Computed values

Within DFT (r2SCAN), Al4 La1 Sc1 (Pmma, No. 51) is found to have a V/N of 20.2 Å^3/atom.